crystal  space group  system  theory  remark  result
Ir3In7  Im-3m  Ni substituting for Ir, 1 in 12  PBEsol+DMFT  -  maximum PM-phase persistent d-shell moment 0.061 μ_B; max. instantaneous d moment 0.972 μ_B
cesium silver chloride Cs2AgCl7  I4/mmm  -  PBEsol  -  bulk modulus 15 GPa
(100) Sc5PSe4 surface  I4/m  17.0 Å film  HSE03  -  vacuum work function 2.82 eV
PdAl2  Fm-3m  -  SCAN  -  DOS near EF (about ±0.4 eV) 0.363 states/eV per atom
RuNi4Al5  C2/m  (100) surface, 5.9 Å film  HISS  doubtful: it includes the strain energy of another functional's geometry  surface energy per unit area 2.08 J/m²
(110) intermetallic Mn2IrAl surface  F-43m  6.2 Å film  r2SCAN  -  calculated energy band gap 0.00 eV
zinc-blende ZnPo  -  neutral polonium-on-zinc antisite (Po(Zn)), 32-atom cell, Po-rich  r2SCAN  -  E_form 2.46 eV
(110) intermetallic CaScZnGa surface  F-43m  12.2 Å film  r2SCAN  -  surface energy per unit area 0.91 J/m²
wurtzite ZnO  P63mc  Te substituting for Zn, 5.56% Te  PBEsol  -  lattice parameter a 3.254 Å; unit-cell parameter c 5.308 Å; average distance from the impurity site to the 4 nearest atoms 2.338 Å; lattice volume change on a per-atom basis 3.363 %
(10-10) intermetallic CrIr2 surface  P-62m  6.2 Å film  r2SCAN  doubtful  vacuum work function 4.99 eV
intermetallic Mg4NiAu2  R-3m  neutral gold-on-nickel antisite (Au(Ni)), 28-atom cell  HSE06  -  DOS near EF (about ±0.4 eV) 0.280 states/eV per atom
lanthanum titanium niobium oxide LaTiNbO6  C2  nitrogen replacing oxygen (N(O)) (site 2 of 6), 1 in 24  PBEsol  -  net magnetic moment of the simulation cell (spin only) 1 μ_B; largest atomic spin magnetic moment 0.509 μ_B